Simulation summary

GGA-PBEsol predicts that Co substituting for Al at the Σ11 (113)[1-10] symmetric tilt grain boundary in L12 Al3Sc (0.9 solute atoms per nm²) (remark: not checked against measurements; the solute's site lies off the boundary plane) has a segregation energy relative to the equivalent site in bulk Al3Sc (negative if bound), most stable site of 0.19 eV. transition-state theory on HSE06-D3(BJ)//r2SCAN+rVV10 predicts that the reaction H2S → SH* + H* (dissociative adsorption) on InP(110) surface without adsorbates (1.47 nm² slab cell) (remark: r2SCAN+rVV10 missed its lab check on barriers) has a log10 k_ads→TS (k in s⁻¹) at 400 °C of 6.6. HSE gives a carbon atom occupying an yttrium lattice site (C_Y) in rhombohedral YOF (R-3m) (chemical potentials referenced to the elemental phases) (remark: a hybrid suits this metal reservoir poorly; not checked against measurements) a formation energy in the -4 charge state with the Fermi level at the valence band maximum of 30.64 eV. rev-vdW-DF2 predicts that the band of the antisymmetric Hf-O stretch of O bonded to three Hf (the highest in wavenumber of 3 such; one mode per cell) at the reacting site before the step O-H* + (O)2HfCl2* → (O)3HfCl* + HCl (earlier: HfCl4 binds at O-H and loses Cl as HCl, then the grafted group loses Cl as HCl to another O-H; one surface proton had also moved) on (001) facet of monoclinic HfO2 hydroxylated to 7.6 bridging OH sites per nm² (lateral cell size 1.1 nm²) has an average bond length for the stretching mode of 2.002 Å. HSE predicts that the hafnium-nitrogen pair (Hf_Ga–N_O) in beta-Ga2O3 (lowest formation energy configuration for each q) (remark: the pair may not be bound; the supercell may bias an open shell's anisotropy; its two charges lie on unlike sites or axes; not checked against measurements) has a (+1/0) charge transition level above the VBM at -1.5% hydrostatic volume change of 1.706 eV, a (+1/0) charge transition level above the VBM at +1.5% hydrostatic volume change of 1.696 eV, a defect level E(+1/0) − Ev, (001) biaxial strain of -2% of 1.646 eV, a defect level E(+1/0) − Ev, (001) biaxial strain of +2% of 1.674 eV, a Fermi level above EV at which the stable charge state changes between +1 and 0, at -1% strain under uniaxial stress along [100] of 1.688 eV and a Fermi level above EV at which the stable charge state changes between +1 and 0, at +1% strain under uniaxial stress along [100] of 1.711 eV. r²SCAN predicts that an interstitial helium atom (He_i) in Ni3Si (Pm-3m) (ground-state configuration, He adjacent to 3 Ni and 1 Si) (remark: rough, from a coarse k-mesh) has a V_rel of 9.3 Å^3. r2SCAN+rVV10 gives a wurtzite-phase ZnO(0001) layer between two copper (111) contacts held at the same potential (8 cation planes in the film, lattice mismatch taken up by straining the fcc copper, sharp-interface monodomain model) (remark: the same calculation in HSE06 missed its lab check; sensitive to the k-mesh; a band edge is near the Fermi level in r2SCAN+rVV10, so carriers may spill into the film) an electron barrier Φe at the interface with negative bound polarization charge of -0.40 eV, an electron barrier Φe at the interface with positive bound polarization charge of 0.16 eV, a Φp (P pointing away from the interface) of 1.58 eV and a hole barrier height for polarization directed toward the interface of 1.03 eV. r²SCAN gives N_O with added H near the a-Al2O3/a-InGa3Zn2O8 interface (within non-crystalline InGa3Zn2O8, 6.3 Å from interface no. 1) (remark: one site in one model; includes a wider rearrangement of the stack; an unsure charge correction; the passivant doesn't stay bonded at the defect; not checked against measurements) a passivation reaction energy referenced to H2 molecules, with the Fermi level at mid-gap of amorphous InGa3Zn2O8 (negative = exothermic) of -1.48 eV. r²SCAN gives N on O's site in rutile SnO2 (P42/mnm) (net spin 1 μB at charge +4 and 2 μB at charge +3, in a metastable form at charge +4) (remark: it has rearranged away from the named sites; the same atoms are lower as another defect; one charge is never the lowest (negative U); one charge would lose its carrier to a band; from an extrapolated curve; such values missed their lab check) an energy released on relaxing charge state +4 from the equilibrium geometry of charge state +3 to its own of 2.82 eV and an energy released on relaxing charge state +3 from the equilibrium geometry of charge state +4 to its own of 3.29 eV. LAK on r2SCAN geometries gives an H atom (neighbours Ga at 1.57 Å (which has 3 O); nearest O at 2.72 and 2.76 Å) at an O vacancy holding one H (charge +1; as H on metal; the missing O was bonded to 2 Ga and 1 Zn; nearest metals Ga at 1.6 Å, Zn at 2.6 Å, Ga at 2.7 Å, Ga at 2.9 Å and Ga at 3.1 Å) in amorphous 1:2:1 indium-gallium-zinc oxide (remark: such values missed their lab check, which had only other elements; a learned potential made the glass) a ²H NMR quadrupolar coupling parameter C_Q of 0.072 MHz and a quadrupole asymmetry parameter η of 0.08. HSE06-D3(BJ)//r2SCAN+rVV10 with a ωB97M-V cluster correction gives the reaction O-SnCl3* + H2O → O-SnCl2(OH)* + HCl (co-reactant's ligand exchange; following O-H* + SnCl4 → O-SnCl3* + HCl; the grafted Sn is bonded to one O of the surface) on (101) surface of α-cristobalite SiO2 with 4.9 Q³ silanols per nm² (periodic cell with a 1.63 nm² cross section) (remark: not checked against measurements) an adsorption energy E_ads of the reactant (negative = exothermic) of -1.02 eV, a ΔE_rxn (separated reactants → separated products) of 0.41 eV, a reaction energy from isolated reactants to adsorbed products (before desorption) of -0.03 eV and a desorption energy E_des of the gaseous product of 0.43 eV. DD-r2SCAN gives Ta on Zr's site next to Y on Zr's site in monoclinic ZrO2 (P21/c) (in its lowest form at each charge) (remark: not checked against measurements) a relaxation volume (charge state -1, electron reservoir at the VBM) of 4.9 Å^3 and a relaxation volume for q = -1, EF at the CBM of 4.6 Å^3. rev-vdW-DF2//r2SCAN+rVV10 gives a neutral S atom on Ge's site in H-covered Ge(111) (1.25 nm² cell) (remark: r2SCAN+rVV10 missed its lab check; includes a rearrangement of the surface) an E_seg(8→2) (negative = favourable) of -0.55 eV, a segregation energy from the eighth atomic layer to the third atomic layer (negative if favourable) of -0.01 eV and a segregation energy from layer 8 to layer 4, negative if favorable of 0.01 eV. r2SCAN+rVV10 gives isolated Mn(ads) at step B (triangular microfacet) of Hf(0001) (remark: this method missed its lab check on barriers; functionals disagree on its spin; the slab's magnetism may be an artefact) an edge-diffusion activation barrier at the lower step edge (hop mechanism) of 0.263 eV, a step-down diffusion barrier via the hopping mechanism, relative to the upper-edge site of 1.003 eV and an activation energy for step descent via the exchange mechanism, starting at the upper edge of 0.634 eV. r2SCAN + one-dimensional multiphonon theory with HSE06 coupling predicts that a bismuth atom occupying a lanthanum lattice site (Bi_La) in A-type La2O3 (total spin moment of 1 μB in the +1 charge state and 0 μB in the 0 charge state) (remark: one charge is never the lowest (negative U); the host also self-traps holes; from an extrapolated curve; such values missed their lab check badly, and real capture can be far faster) has a direct NMP hole capture cross section, 300 K, charge state 0 of 3.9e-15 cm². LC-ωPBE-D3(BJ)/SMD//B3LYP-D4 gives the aqueous etch step in which H3PO4 plus H3O⁺ breaks the Si-O bond of Si(OH)F2-OH (3 additional explicit water molecules, 1 M preassociated etchant, associative pathway) (remark: this method missed its lab check) a relative Gibbs energy of the pre-reactive complex (25 °C, separated reactants as zero) of 31.0 kJ mol⁻¹, a ΔG_TS1 relative to the sum of the isolated reactants (Si–O bond making, T = 25 °C) of 47.4 kJ mol⁻¹, a G(first intermediate, adduct) − G(separated reactants) at 25 °C of 21.8 kJ mol⁻¹, a ΔG(separated reactants → TS2) at 25 °C (H transfer) of 41.6 kJ mol⁻¹, a relative Gibbs energy of the adduct INT2 (25 °C, separated reactants as zero) of 35.5 kJ mol⁻¹ and a relative Gibbs energy of TS3 (Si-O scission, 25 °C, separated reactants = 0) of 46.5 kJ mol⁻¹.